First-principles data

When CoNiSi (F-43m) (on the lattice of PtNiSi) is calculated with PBEsol, the density of states within about 0.2 eV of the Fermi level is 1.752 states/eV per atom, the mean Fermi velocity is 1.780 10⁵ m/s, the spin polarisation near the Fermi level is -68.86 % and the largest spin moment on one atom is 1.443 μB.
We ran r2SCAN+D3(BJ) on Ag2CuSn (P3m1) (at 2.5 gigapascals) (remark: doubtful: the k-mesh, or the interpolation on it, may be too coarse) and found that its density of states within about 0.2 eV of the Fermi level is 0.331 states/eV per atom and its mean Fermi velocity is 9.569 10⁵ m/s.
We ran r2SCAN on BNNiP (P-6m2) and found that its density of states within about 0.2 eV of the Fermi level is 0.493 states/eV per atom.
We ran PW91 on an ultrathin sheet of HfS2Se2Ta and found that its density of states within about 0.2 eV of the Fermi level is 0.336 states/eV per atom.